DFT results

Within rev-vdW-DF2, an ordered monolayer of the thiol C4H10S (R-SH → RS* + H*, R = butyl, H* on a surface anion) on TiO2(101) (anatase, clean surface) (3.45 molecules per nm², 2 per cell) (remark: this kind of calculation missed its lab check; protons moved, so the layer isn't quite the equation's product) is found to have a monolayer thickness (from the uncoated surface's top atom to the molecules', not counting H) of 4.6 Å.

An ordered monolayer of the phosphonic acid C6H6F9O3P (R-PO(OH)2 → RPO3H* + ½ H2, R = 1H,1H,2H,2H-perfluorohexyl) on unmodified copper (111) (3.64 molecules per nm², 2 per cell) was studied in rev-vdW-DF2 (remark: this kind of calculation missed its lab check), where its monolayer thickness (from the uncoated surface's top atom to the molecules', not counting H) equals 11.0 Å.